- Gd2MgCrO6 (P-1): r2SCAN+U abs(C_Q) for Mg 3.42 MHz, highest nuclear quadrupole resonance frequency of magnesium 0.924 MHz, V_zz at the Cr nucleus -9.28 ×10²¹ V/m², EFG asymmetry (Cr) 0.10, abs(C_Q) for Cr 33.7 MHz, highest nuclear quadrupole resonance frequency of chromium 16.9 MHz
- monoclinic MnSc2TiO6 (P2_1/c): r2SCAN+U abs(C_Q) for Sc 27.1 MHz, highest nuclear quadrupole resonance frequency of scandium 5.26 MHz, V_zz at the Ti nucleus -3.57 ×10²¹ V/m², EFG asymmetry (Ti) 0.59, abs(C_Q) for Ti 21.3 MHz, highest nuclear quadrupole resonance frequency of titanium 4.40 MHz